Computed values

At the r²SCAN level, TiMn2Ga3 (space group Cmmm) (remark: doubtful) shows a minimum optical phonon frequency ω_min at the Γ point (imaginary modes negative) of 142.7 cm^-1.